1. monoclinic Pb₂Zn₂KRb₃ [Pm, No. 6]: PBEsol V/N 38.3 Å³ per atom
2. trigonal HfNbCSn(11-20) slab [P-3m1, No. 164], 8.2 Å film: r²SCAN electronic density of states near the Fermi level (within about 0.2 eV) 0.516 states/eV per atom
3. AlB2-type Zn₂Sc: PET-OMAD-S (machine-learned potential) formation energy per atom -0.39 eV per atom
4. trigonal Sn₅S₄Se₆ [P3m1, No. 156], Sb dopant on a Sn site (site 4 of 5), 1 in 15: r²SCAN+rVV10 (remark: doubtful) total spin moment per cell 0.000 μ_B, max. atomic spin moment ms 0.000 μ_B
5. hexagonal Fe₃VTa₂ [P6₃/mmc, No. 194]: r²SCAN (remark: doubtful: it includes the strain energy of another functional's geometry) formation energy per atom -0.07 eV per atom
6. tetragonal PdFeYSi₂(100) slab [I-4m2, No. 119], 9.9 Å film: HISS electronic density of states near the Fermi level (within about 0.2 eV) 0.243 states/eV per atom, spin polarisation of the electronic states near the Fermi level 43.96 %, max. atomic spin moment ms 3.016 μ_B
7. Be3Zn3SeTe5 [P3m1], B substituting for Be (site 1 of 3), 1 in 9: PBEsol+D3(BJ) (remark: doubtful) total spin moment per cell 0.369 μ_B, max. atomic spin moment ms 0.031 μ_B
8. tetragonal Cs₂GeCl₄Br₂(100) slab [I4/mmm, No. 139], 11.1 Å film: SCAN+rVV10 E_vac − E_VBM 6.89 eV